DFT results

At the r2SCAN+SOC level, a (111) slab of Rb2NbCl6 [#225] (5.7 Å thick) (remark: doubtful: it includes the strain energy of another functional's geometry) shows a surface energy σ of 0.09 J m⁻².
At the HSE06 level, Nb5Te4 [#87] shows an average DOS within approximately ±0.2 eV of the Fermi level of 0.442 states/eV per atom.
At the r2SCAN level, a (11-20) slab of Sc4PdZnGa2 [#166] (11.7 Å thick) shows a mean nearest-neighbor separation of 2.793 Å, a slab thickness d between the centres of the outermost atoms of 9.636 Å and a separation of the closest pair of atoms of 2.630 Å.
According to r2SCAN, a (100) slab of CsRh2As2 [#139] (8.0 Å thick) has a vacuum work function of 3.78 eV.
At the PET-OMAD-S (machine-learned potential) level, a neutral Ba vacancy (VBa) (site 2 of 2) in Ba3Sc2NbO9 [#164] (30-atom supercell, elemental reference states) shows a formation energy of 9.48 eV.
At the AM05 level, Au substituting for Ag in SrMg4AgZn2 [R-3m] (1 in 4) shows an average DOS within approximately ±0.4 eV of the Fermi level of 0.430 states/eV per atom.
According to r2SCAN, the (010) surface of Hg3ZnS4 [Cm] (8.1 Å film) has an ionization energy of 5.94 eV.
At the r2SCAN level, V4CrMo4 [C2/m] shows a calculated band-gap energy of 0.00 eV.
At the HSE12 level, a two-dimensional (2D) nanosheet of Hf2ZrSnS8 [#12] (number of layers: 2) shows an ionization energy of 7.41 eV.
According to r2SCAN, a (100) slab of Hf2Ni2Au [#127] (10.4 Å thick) has a surface energy σ of 2.19 J m⁻².
According to PBEsol, neutral Pd on the Ba site (PdBa) in BaTb2PdO5 [#127] (supercell of 36 atoms) has a calculated energy of the lowest unoccupied state relative to the highest occupied state of 0.000 eV.
According to r2SCAN, the (110) surface of Nb4N5 [I4/m] (4.8 Å film) has a vacuum work function of 3.45 eV.
At the EAM (force field) level, TiTaCu [#129] (remark: without LO-TO splitting) shows a maximum zone-center phonon frequency (no LO-TO splitting) of 243 cm^-1.
At the rVV10 level, Ru2NiCuAl2 [P4mm] shows an average DOS within approximately ±0.4 eV of the Fermi level of 0.910 states/eV per atom.
At the r2SCAN level, Lu substituting for Ta in Ta2VO6 [P42/mnm] (1 in 8) (remark: not the ground state) shows a net spin magnetization integrated over the cell of 10 Bohr magnetons and a maximum local spin moment of 2.003 Bohr magnetons.
At the PBEsol level, a (110) slab of MgPtAgGa [#216] (6.7 Å thick) (remark: doubtful) shows an average DOS within approximately ±0.2 eV of the Fermi level of 0.342 states/eV per atom.
According to PBEsol, Ti3Ru [#71] has an average DOS within approximately ±0.2 eV of the Fermi level of 1.095 states/eV per atom and an average electron speed at the Fermi level of 2.766 10⁵ m/s.
According to r2SCAN+rVV10, a sheet of ZrTe2 [P63mc] (3 layers) has an average DOS within approximately ±0.2 eV of the Fermi level of 0.253 states/eV per atom.
According to MACE-MPA-0 (machine-learned potential), Y4Sb3Bi [#139] has an arithmetic mean of the Voigt and Reuss shear moduli of 34.22 GPa, a Young's modulus E in the Hill approximation of 85.47 GPa, a c11 of 135.0 GPa, a c12 of 17.75 GPa, a c13 of 17.55 GPa and a c33 of 135.1 GPa.
At the LDA level, substitutional Sr on the Ca site (SrCa) (site 1 of 2) in Ca2RuAgO6 [#146] (1 in every 14 substituted) (remark: doubtful: it includes the strain energy of another functional's geometry) shows an energy of substitution of 0.26 eV.
According to HSE06, substitutional Ag on the Zn site (AgZn) (site 3 of 3) in Zn3PBrI2 [#6] (1 in every 12 substituted) has a calculated maximum gap around the Fermi energy of 1.900 eV and a calculated energy of the lowest unoccupied state relative to the highest occupied state of 0.000 eV.
At the HSE06 level, a neutral Pd vacancy (VPd) (site 2 of 4) in Pd7Cu3 [#12] (supercell size: 30 atoms, chemical potential limit: Pd-rich) (remark: doubtful: it includes the strain energy of another functional's geometry) shows a formation energy of 1.32 eV.
At the r2SCAN+SOC level, substitutional Sb on the Ti site (SbTi) in C15 TiCr2 (doped with 12.5% antimony) shows an average DOS within approximately ±0.4 eV of the Fermi level of 0.601 states/eV per atom.
According to r2SCAN, Y substituting for Ba (site 1 of 3) in Ba5Ta4O15 [P-3m1] (1 in 5) (remark: doubtful) has a net spin magnetization integrated over the cell of 0.250 Bohr magnetons and a maximum local spin moment of 0.056 Bohr magnetons.
At the PBEsol level, substitutional S on the Cl site (S_Cl) (site 1 of 2) in Rb2VF2Cl4 [#12] (1 in every 16 substituted) shows an energy of substitution of 1.69 eV.
According to HSE06, the (100) surface of Sc2S3 [Fddd] (3.7 Å film) has a calculated minimum vertical band gap of 2.900 eV. Measurements on bulk Sc2S3 (Fddd) find a band gap of 2.78 eV.
According to PBEsol, Ca4MgTe5 [#71] has a speed of sound (shear waves, polycrystal) of 2.378 km s⁻¹ and a ΘD (elastic) of 252.3 K.
At the PBEsol level, a (100) slab of Ca2Rh2Sb [#15] (4.8 Å thick) shows an average DOS within approximately ±0.2 eV of the Fermi level of 0.650 states/eV per atom.
At the r2SCAN+SOC level, a (001) slab of RhAg8 [#139] (8.1 Å thick) shows a vacuum work function of 4.38 eV.
According to MACE-MPA-0 (machine-learned potential), the (110) surface of VNi2Al3 [P4/mmm] (7.8 Å film) has a surface energy σ of 1.60 J m⁻².
At the PET-OMat-S (machine-learned potential) level, substitutional Cd on the Na site (CdNa) in Rb2NaAsF6 [#225] (1 in every 4 substituted) shows an energy of substitution of 3.30 eV.
At the r2SCAN level, Ni2Cu3Al5 [#8] shows an E_form of -0.39 eV per atom.